MACE-MPA-0 (machine-learned potential) run on AsGa3N2Sb2 (Cm) finished: min. optical phonon freq. at Γ (imag. as negative) = 35.18 cm⁻¹
GGA-PBEsol run on rock-salt RbCl (Fm-3m), -3% biaxial strain in the (001) plane finished: min. optical phonon freq. at Γ (imag. as negative) = 99.84 cm⁻¹, mean high-frequency relative permittivity = 2.456 [experiment: unstrained RbCl (rock-salt, Fm-3m): electronic permittivity 2.19 (square of optical refractive index)]
GGA-PBE run on wurtzite CdO, (11-20) in-plane biaxial strain of +1% finished: min. optical phonon freq. at Γ (imag. as negative) = 48.39 cm⁻¹
optB88-vdW run on GaInS2 (P-6m2, hexagonal) finished: min. optical phonon freq. at Γ (imag. as negative) = -37.34 cm⁻¹